Calculated properties

[r²SCAN+rVV10] InSb₂Te₄ in R-3m, rhombohedral: bulk elastic modulus = 34 GPa
[r²SCAN+rVV10] AgAl₃₁Sb₈As₂₄ in R3m, rhombohedral: bulk elastic modulus = 70 GPa
[r²SCAN] TiPd₅Si in P4/mmm, tetragonal (remark: the magnetic order is undecided): maximum magnetic moment on an individual atom = 0.18 μB, magnetic polarization J = 0.00 T, magnitude of the spin polarisation P at the Fermi energy = 0.00 %, magnetic energy difference ΔE = E_other − EFM (lowest-energy other order) = 0.0 meV per magnetic atom
[r²SCAN] GdO(NO₃) in Aem2, orthorhombic: modulus of rigidity (G) = 24 GPa, tensile modulus = 57 GPa
[DFT-LDA] TiGa2 in I41/amd: D_calc = 7.08 g/cm^3, E_compound − E_competing phases = -25 meV per atom, N(EF) = 0.32 per eV per atom
[r²SCAN+rVV10] YNiBN in P4/nmm, tetragonal, (111) facet, spin-unpolarized: surface energy = 1.82 J/m2
[r²SCAN] Hf₂ZnAl₃ in R-3m, rhombohedral: total magnetic moment per atom = 0.00 μB per atom
[HSE] K2Cu2SnTe4 in Fmm2: computed Eg = 0.84 eV
[derived from HSE06, and from the study of doping limits (r²SCAN, against HSE06's band edges)] CaAl2Si2-type BaMg₂As₂: width of the Fermi-level window between the doping limits = 2.41 eV
[HSE06+D3] BiScO4 in P2/c: computed Eg = 2.93 eV
[r²SCAN] Nb₂Pt₃ in Immm, orthorhombic: bulk elastic modulus = 252 GPa
[r²SCAN] Ti₃Te₂ in I4/mmm, tetragonal: bulk elastic modulus = 39 GPa